Simulation summary

lead zirconate (Imma, #74), electrons / HSE06 + SOC / highest power factor over relaxation time (300 K): 2.6 ×10¹⁰ W/(m K² s) / highest power factor over relaxation time (600 K): 7.2 ×10¹⁰ W/(m K² s) / highest power factor over relaxation time (900 K): 13 ×10¹⁰ W/(m K² s)
Cu2Al2SeS3 (C2), electrons / HSE06 + SOC / highest power factor over relaxation time (300 K): 5.5 ×10¹⁰ W/(m K² s) / highest power factor over relaxation time (600 K): 20 ×10¹⁰ W/(m K² s) / highest power factor over relaxation time (900 K): 39 ×10¹⁰ W/(m K² s)
Ba(PF6)F (P-1), holes / HSE06 + SOC / highest power factor over relaxation time (300 K): 13 ×10¹⁰ W/(m K² s) / highest power factor over relaxation time (600 K): 15 ×10¹⁰ W/(m K² s) / highest power factor over relaxation time (900 K): 16 ×10¹⁰ W/(m K² s)
Cu2InGaS4 (I-4), holes / r2SCAN + SOC (remark: The undoped crystal's own electrons and holes change the coefficient by 10 μV/K or more up to 10¹⁹ per cm³ at 900 K, and the second set's often at heavier doping and lower temperature too. Those values hang on the gap, and on giving electrons and holes the same relaxation time. r2SCAN usually makes a gap too narrow. HSE06 gives these bands a gap of 1.67 eV) / highest power factor over relaxation time (300 K): 18 ×10¹⁰ W/(m K² s) / highest power factor over relaxation time (600 K): 46 ×10¹⁰ W/(m K² s) / highest power factor over relaxation time (900 K): 65 ×10¹⁰ W/(m K² s)
Cd(OH)Cl (P63mc), holes / r2SCAN + SOC / highest power factor over relaxation time (300 K): 45 ×10¹⁰ W/(m K² s) / highest power factor over relaxation time (600 K): 65 ×10¹⁰ W/(m K² s) / highest power factor over relaxation time (900 K): 70 ×10¹⁰ W/(m K² s)
silver phosphate (Pmn2_1, #31), holes / r2SCAN + SOC (remark: The undoped crystal's own electrons and holes change the coefficient by 10 μV/K or more up to 10¹⁹ per cm³ at 600 K and up to 10²⁰ at 900 K, and the second set's often at heavier doping and lower temperature too. Those values, of which some even have their sign reversed, hang on the gap, and on giving electrons and holes the same relaxation time. r2SCAN usually makes a gap too narrow. HSE06 gives these bands a gap of 1.85 eV) / highest power factor over relaxation time (300 K): 15 ×10¹⁰ W/(m K² s) / highest power factor over relaxation time (600 K): 24 ×10¹⁰ W/(m K² s) / highest power factor over relaxation time (900 K): 26 ×10¹⁰ W/(m K² s)
Ca2YBiO6 (R3), holes / r2SCAN + SOC (remark: The holes are so heavy that they may hop rather than move in bands, which the calculation assumes) / highest power factor over relaxation time (300 K): 18 ×10¹⁰ W/(m K² s) / highest power factor over relaxation time (600 K): 20 ×10¹⁰ W/(m K² s) / highest power factor over relaxation time (900 K): 20 ×10¹⁰ W/(m K² s)
BaAg2GeSe4 (I222, #23), holes / HSE06 + SOC / highest power factor over relaxation time (300 K): 2.6 ×10¹⁰ W/(m K² s) / highest power factor over relaxation time (600 K): 7.1 ×10¹⁰ W/(m K² s) / highest power factor over relaxation time (900 K): 13 ×10¹⁰ W/(m K² s)
CaAgInF6 (P4_2nm, #102), electrons / HSE06 + SOC / highest power factor over relaxation time (300 K): 3.1 ×10¹⁰ W/(m K² s) / highest power factor over relaxation time (600 K): 8.9 ×10¹⁰ W/(m K² s) / highest power factor over relaxation time (900 K): 17 ×10¹⁰ W/(m K² s)
Ti2Ru3As2 (R3m, #160), holes / HSE06 + SOC / highest power factor over relaxation time (300 K): 8.4 ×10¹⁰ W/(m K² s) / highest power factor over relaxation time (600 K): 26 ×10¹⁰ W/(m K² s) / highest power factor over relaxation time (900 K): 47 ×10¹⁰ W/(m K² s)
SrMgSi (Pnma, #62), electrons / r2SCAN + SOC (remark: The undoped crystal's own electrons and holes change the coefficient by 10 μV/K or more up to 10¹⁸ per cm³ at 300 K, up to 10¹⁹ at 600 K and up to 10²⁰ at 900 K, and the second set's often at heavier doping and lower temperature too. Those values hang on the gap, and on giving electrons and holes the same relaxation time. r2SCAN usually makes a gap too narrow. HSE06 gives these bands a gap of 0.35 eV) / highest power factor over relaxation time (with a coefficient of at least 100 microvolt per K, 300 K): 5.3 ×10¹⁰ W/(m K² s) / highest power factor over relaxation time (with a coefficient of at least 100 microvolt per K, 600 K): 40 ×10¹⁰ W/(m K² s)
YHfSbO6 (P-31c, #163), electrons / HSE06 + SOC / highest power factor over relaxation time (with a coefficient of at least 100 microvolt per K, 300 K): 3.2 ×10¹⁰ W/(m K² s)